With TPSS, we obtain for AlCu [R3̄m] (+1.5% uniaxial strain along [0001], other dimensions held) a density of states N(E) averaged over approximately E_F ± 0.2 eV of 0.326 states/eV per atom and a mean magnitude of the group velocity on the Fermi surface of 9.412 10⁵ m/s.